First-principles data

When Sc3TiO6 (space group P-1) is calculated with r2SCAN+U, the elastic constant (C24) is 3.4 GPa, the elastic constant (C25) is -8.8 GPa, the elastic constant (C26) is -15.5 GPa, the elastic constant (C34) is -5.3 GPa, the elastic constant (C35) is 3.0 GPa and the elastic constant (C36) is -6.8 GPa.